Computed values

Q: What does RPBE-D3//r2SCAN+rVV10 give for SiH₃Cl on the hydroxylated (1̄11) facet of monoclinic-phase ZrO₂ bearing 4.5 bridging OH nm⁻² (not dissociated, surface concentration 0.75E14 cm-2) (remark: not checked against measurements; a bond of the surface opens)?
A: The energy of adsorption, negative when adsorption is favorable is -1.09 eV.

Task: estimate the harmonic transition-state theory on r2SCAN+rVV10//rev-vdW-DF2 result for the reaction CCHCHCHC* → CHCHCHC* + C* on Ru(0001) (remark: the same calculation in rev-vdW-DF2 missed its lab check on barriers).
Answer: log10 of the forward rate constant in s⁻¹ at 200 °C -4.7, log10 of the forward rate constant in s⁻¹ at 300 °C -1.6, log10 of the forward rate constant in s⁻¹ at 400 °C 0.6 and log10 k_b (s⁻¹ per site, unit coverages) at 300 °C -0.6

Q: What does DD-r2SCAN give for Cr incorporated on the Si sublattice in 4H-SiC (ground-state configuration in each charge state) (remark: not checked against measurements)?
A: The defect relaxation volume in charge state +1 at E_F = E_VBM is 1.2 Å^3, the relaxation volume of the defect with charge +1, electron chemical potential at the CBM is 1.7 Å^3, the rate of change of the formation energy with equibiaxial tensile strain in (001), charge +1, Fermi level at the top of the valence band is -69 meV/%, the minimum ∂E_form/∂ε over orientations, uniaxial tension along [100] with lateral relaxation, charge state +1, Fermi level at E_v is -31 meV/% and the strain coefficient of the formation energy (tension positive) for uniaxial loading along [100] with free lateral relaxation, most positive over orientations, charge +1, Fermi level at E_V is -20 meV/%.

Task: estimate the transition-state theory on r2SCAN+rVV10 result for the reaction Si-O + HF → Si-F + H-O of one molecule with one Si-O bond in Hf₂Si₂O₅N₂ (amorphous) (at one 1.59 Å bond picked as typical, with the attacked Si bonded to 2 O and 2 N, and the leaving O to 1 Si and 1 Hf at an angle of 171° to the bond) (remark: not checked against measurements; a learned potential made the glass; other bonds change too; the search is unsure in glasses with a metal; rough, as the saddle's unstable mode wasn't resolved; the attacked bond doesn't fully break; no tunnelling or back reaction).
Answer: log₁₀ of the pseudo-first-order rate constant per bond in s⁻¹, in equilibrium with gas at 1 bar and 400 °C 0.9 and log₁₀ of the pseudo-first-order rate constant per bond in s⁻¹, in equilibrium with gas at 1 bar and 900 °C 3.0

Q: What does HSE06 ΔSCF on r2SCAN+rVV10 geometries give for an O atom (in Cl3HfOZn; bonded to Zn and Hf) of the adsorbed product of the step Zn-O-H* + HfCl4 → Zn-O-HfCl3* + HCl (earlier: ZnMe2 binds at O-H and loses Me as CH4, then H2O replaces the grafted group's Me with OH, releasing CH4) on α-cristobalite SiO₂(101) surface with 4.9 single silanol groups per nm² (at a coverage of 0.61/nm²) (remark: its lab check passed, but had no case like this; the product may have lower forms)?
A: The O 1s core-level binding energy (CLBE, from the surface's pre-adsorption vacuum level, aligned to one measured peak) is 536.42 eV and the XPS chemical shift of O 1s from the substrate component is -1.53 eV.

Task: estimate the transition-state theory on r2SCAN+rVV10 result for the reaction Hacac → acac* + H* (by O-H scission; Hacac = acetylacetone (enol)) on OH-terminated amorphous Al₂O₃ (7.2 OH nm⁻²) (supercell area 1.11 nm², p_gas = 10 Pa) (remark: this method missed its lab check on sticking probabilities; a lower path may exist; one patch of a glass that a learned potential made; the slab has a lower form; with estimated vibrations).
Answer: log10(A / s⁻¹) for the reaction from the adsorbed state at 250 °C 13.1 and log k (base 10, k in s⁻¹) for the surface reaction from the adsorbed state at 250 °C 3.3

Task: estimate the r2SCAN+rVV10 result for SiMe3Cl adsorbed on hydroxylated monoclinic HfO2(001), with 7.6 bridging OH per nm² (not dissociated, surface concentration 0.95E14 cm-2) (remark: at best metastable, as a reacted form is lower in r2SCAN+rVV10).
Answer: Bader charge on the adsorbate (net, positive for electron loss) 0.02 e and adsorption-induced vacuum level shift -0.73 eV

Task: estimate the LAK on r2SCAN geometries result for SiGe (F-43m) at a substitutional Ga doping level of 7.3×10²⁰ cm⁻³ (Si-site dopant fraction x = 3.12%) (neutral dopants arranged periodically in an ordered alloy, fixed undoped r2SCAN cell, without spin-orbit interaction) (remark: not checked against measurements).
Answer: E_V − E_F 0.278 eV and distance of the Fermi level below the bottom of the conduction band 1.323 eV

Q: What does PBEsol + Landauer transport give for O impurity at the fcc Cu Σ9 (221)[11̄0] symmetric tilt GB (interstitial occupancy, solute areal density of 2.61×10¹⁴ cm⁻²) (remark: the same calculation in r2SCAN missed its lab check on pure metals' clean boundaries)?
A: The solute contribution to the specific grain boundary resistance is 0.27 fΩ m², the specific resistance (resistance × area) is 0.516 fΩ m², the mean electron reflectance is 37.0 % and the area-normalized Landauer conductance is 0.7182 ×10¹⁵ S/m².

Q: What does RPBE//rev-vdW-DF2 give for the reaction CH₂CHCH(CH₂)O* + O* → CH₂CH(O)CHCH* + OH* on the Ir(111) surface (remark: not checked against measurements)?
A: The reaction energy with each species adsorbed separately is 0.33 eV.

Task: estimate the HSE06 at r2SCAN's lattice result for B on Si's site next to Te on Si's site in diamond cubic Si (Fd-3m) (charge +1, C3v symmetry).
Answer: mean B–Si distance over 3 neighbors of the defect B atom in a 64-site cell with one k-point 2.086 Å

Task: estimate the CCSD(T)//ωB97X-D3(BJ) result for the gas-phase dissociative electron attachment e⁻ + Te(NMe2) → Te⁻ + NMe2 (remark: not checked against measurements).
Answer: 0 K thermochemical threshold energy -0.02 eV

Q: What does DFT-LDA give for Ce-doped t-ZrO₂ (P42/nmc, 6.25% Ce on cation sites) (Zr₃₀Ce₂O₆₄ SQS supercell, one configuration, matched to the polar phase's (111) plane at +2% biaxial strain, own lowest-energy orientation) (remark: not checked against measurements)?
A: The orientationally averaged ε_∞ is 5.70.

Task: estimate the optB86b-vdW result for a 5-layer stack of WS2 in AbA BcB CaC BcB CaC stacking (stacking notation starts at the bottom, capitals mark anions) (remark: not checked against measurements).
Answer: perpendicular separation of neighbouring atomic planes across the gap between layers 1 and 2 from the bottom 3.067 Å, perpendicular separation of neighbouring atomic planes across the gap between layers 2 and 3 from the bottom 3.065 Å, perpendicular separation of neighbouring atomic planes across the gap between layers 3 and 4 from the bottom 3.066 Å and perpendicular separation of neighbouring atomic planes across the gap between layers 4 and 5 from the bottom 3.068 Å

Q: What does LDA on r2SCAN geometries give for the (101̄1) coherent twin boundary in Ti (P6₃/mmc) (remark: not checked against measurements)?
A: The planar fault energy is 110 mJ/m².

Q: What does PBE0-D3(BJ)//ωB97X-D3(BJ) give for gaseous AuCl(CO) (name: carbonylchlorogold) (remark: not checked against measurements)?
A: The first vertical ionization energy is 10.39 eV, the adiabatic ionization energy is 10.36 eV, the EA_vert is 0.59 eV, the adiabatic EA is 0.90 eV and the first VDE of the corresponding monoanion is 1.96 eV.

Q: What does r2SCAN+rVV10 give for t-ZrO₂(100) (space group P42/nmc) between Si-terminated CoSi₂(001) electrodes in short circuit (8 cation planes thick, clamped to the polar phase's lattice, pseudocubic indices, fourfold axis in the plane along the polar phase's long axis, fluorite-type CoSi2 strained to fit the film, abrupt single-domain model, at the narrower of its two interfaces) (remark: not checked against measurements; the film's middle turned polar; the film reconstructed here)?
A: The areal density of O(film)–Si(electrode) contacts is 7.5 per nm², the length of the shortest contact between oxygen in the film and silicon in the electrode is 1.68 Å, the average contact length d_avg from oxygen in the film to silicon in the electrode is 1.68 Å, the areal density of Zr(film)–Si(electrode) contacts is 30.0 per nm², the length of the shortest contact between zirconium in the film and silicon in the electrode is 2.96 Å and the average contact length d_avg from zirconium in the film to silicon in the electrode is 3.08 Å.

Q: What does ωB97M-V//ωB97X-D3(BJ) give for the gas-phase ion-pair formation e⁻ + Si(NEt2)(OMe)3 → Si(OMe)3⁻ + NEt2⁺ (rearranged) + e⁻ (remark: not checked against measurements)?
A: The 0 K thermochemical threshold energy is 7.99 eV.

Q: What does RPBE//rev-vdW-DF2 give for SiCl₂SiCl₃ on tetragonal MoSi₂(112) with Si termination (remark: the same calculation in rev-vdW-DF2 missed its lab check)?
A: The formation energy relative to HCl(g), SiH₄(g) and H₂(g) is -3.76 eV.

Task: estimate the ωB97M-V//ωB97X-D3(BJ) result for the gas-phase dissociative ionization e⁻ + W(C6H6) → W + C6H6⁺ + 2 e⁻ (remark: not checked against measurements; a ground state's spin is unsure).
Answer: 0 K thermochemical threshold energy 11.03 eV

Task: estimate the ωB97M-V//PBE0-D3(BJ) result for the gas-phase reaction SnMe3(OMe) → SnHMe3 + HCHO (remark: not checked against measurements).
Answer: reaction enthalpy ΔH_r at T = 298 K 116.0 kJ mol⁻¹, G(products) − G(reactants) at 298 K and 1 bar 75 kJ mol⁻¹, G(products) − G(reactants) at 500 K and 1 bar 44 kJ mol⁻¹ and G(products) − G(reactants) at 700 K and 1 bar 13 kJ mol⁻¹

Task: estimate the PBEsol ΔSCF on HSE06 geometries result for a Hf atom (bonded to 5 O at 1.93 to 2.13 Å; 2.0 Å from the defect's centre; 1.3 Å into the amorphous HfO2 from the interface) at an O vacancy (charge +2; 0.3 Å into the amorphous HfO2 from the interface) in a stack of amorphous HfO₂/amorphous SiO₂ heterostructure (remark: atoms' shifts narrowly missed their lab check; one small model of the interface; includes a wider rearrangement of the stack; atoms move off their sites; the frozen core made Hf's shifts 21% too large in test molecules).
Answer: Hf 4f core-level shift relative to the same atom in the defect-free structure 1.05 eV, initial-state component of the Hf 4f CLS vs. the same atom in the defect-free cell 1.11 eV and final-state contribution to the Hf 4f core-level shift relative to the same atom without the defect -0.06 eV

Q: What does B3LYP-D4/C-PCM with 12 explicit outer waters give for [RuF₄(OH)₂]2- (solvent: water) (octahedral triplet, two unpaired electrons)?
A: The mean length of the Ru–F bonds is 1.970 Å, the mean ruthenium–oxygen distance for coordinated OH⁻ is 1.948 Å, the number of H-bonds donated to outer-shell waters is 1 and the number of solute–outer water hydrogen bonds with the solute as acceptor is 9.

Task: estimate the r²SCAN result for H interstitial in an amorphous In-Zn mixed oxide (In:Zn = 1:2 by moles of metal) (in charge state -1, bonded as H–O(Zn)2(In) with O–Zn 2.12, 2.14 Å and O–In 2.19 Å, next O 1.67 Å from H) (remark: a learned potential made the glass; this method's wavenumbers just missed their lab check).
Answer: ω(O-H), harmonic stretch 2997 cm⁻¹, O–H bond distance 1.001 Å and net atomic charge of H from Bader analysis 0.61 e